DFT results

When the (010) face of PdFe3 (space group Cmmm) (4.2 Å thick) is calculated with MEAM (force field), the surface energy per unit area is 1.74 J m⁻². When the (010) face of GaIn4As2Sb3 (space group Cm) (8.9 Å thick) is calculated with r²SCAN+D3(BJ)-ATM (remark: doubtful: it includes the strain energy of another functional's geometry), the surface energy per unit area is 0.53 J m⁻². When the (010) face of TaTiSiGe (space group Cm) (7.1 Å thick) is calculated with DFT-PBE, the surface energy per unit area is 1.71 J m⁻². We ran CHGNet 0.3.0 (machine-learned potential) on the (11-20) face of strontium nitride iodide (space group R-3m) (4.0 Å thick) and found that its surface energy per unit area is 0.24 J m⁻². We ran MACE-MPA-0 (machine-learned potential) on the (11-20) face of WVCN (space group R3m) (9.0 Å thick) and found that its surface energy per unit area is 1.99 J m⁻². When the (11-20) surface of GeSiCSn (space group P3m1) (5.6 Å film) is calculated with MACE-MPA-0 (machine-learned potential), the surface energy per unit area is 0.97 J m⁻². We ran DFT-PBEsol on the (110) face of γ-CuTi-type AgZr (7.3 Å thick) and found that its surface energy per unit area is 1.68 J m⁻². When the (111) surface of W (space group Im-3m) (7.3 Å film) is calculated with DFT-PBE (remark: doubtful: it includes the strain energy of another functional's geometry), the surface energy per unit area is 3.80 J m⁻². Measurements on W (Im-3m) find a mean surface energy of 2.8 J/m² (crystal-vapor). We ran CHGNet 0.3.0 (machine-learned potential) on the (11-20) face of CdHgSTe (space group P3m1) (4.4 Å thick) and found that its surface energy per unit area is 0.05 J m⁻². When the (100) face of RhLaGe3 (space group I4mm) (4.5 Å thick) is calculated with DFT-PBE, the surface energy per unit area is 0.97 J m⁻². We ran PET-OMat-S (machine-learned potential) on the (110) face of Cd3SeS2 (space group Cmc2_1) (12.6 Å thick) and found that its surface energy per unit area is 0.27 J m⁻². When the (110) face of zinc-blende boron nitride (8.9 Å thick) is calculated with RPBE (remark: doubtful: it includes the strain energy of another functional's geometry), the surface energy per unit area is 2.85 J m⁻².